First-principles data

Q: What does PBE give for an O substitutional on B in tetragonal Ni₂B (dinickel boride) (#140) (1-in-8 replacement) (remark: doubtful: it includes the strain energy of another functional's geometry)?
A: The substitution energy is 1.57 eV.

Q: What does PBEsol give for tetragonal AgCuTi₄ (#123)?
A: The lattice constant a is 2.902 Å, the lattice constant c is 11.18 Å, the density is 6.398 g/cm³, the mean distance to the nearest neighbour is 2.738 Å and the shortest distance between two atoms is 2.669 Å.

Task: estimate the r2SCAN result for a neutral P vacancy (site 5 of 6) in AlBP2 (P3m1) (48-atom cell).
Answer: largest shift of a host atom 0.307 Å

Experiment gives SrF2 (Fm-3m) a formation enthalpy of -1217 kJ/mol, or -4.204 eV/atom (298.15 K).
Task: estimate the WC result for strontiofluorite (strontium difluoride).
Answer: formation energy -4.15 eV/atom

Q: What does PBE give for a neutral Ni vacancy defect (site 4 of 4) in orthorhombic CoFe₂Ni₅ (#47) (periodic cell with 32 atoms)?
A: The mean outward shift of the defect site's first shell of neighbours is -0.028 Å and the largest shift of a host atom is 0.053 Å.

Q: What does PBEsol give for the (11-20) surface of MnTiAsSb (P3m1) (5.6 Å film) (remark: doubtful: it includes the strain energy of another functional's geometry)?
A: The surface energy is 1.47 J/m2.

Task: estimate the PW91 result for Zr4Si5Ge3 (Cm).
Answer: density of states within about 0.4 eV of the Fermi level 0.268 states/eV per atom and energy of mixing from ZrGe2 and ZrSi2 in the Cmcm structure 15.76 meV/atom

Task: estimate the rev-vdW-DF2 result for rhombohedral ordered Sn₀.₅Ge₀.₅Se₀.₅Te₀.₅ (#160).
Answer: electron effective mass 0.28 m_e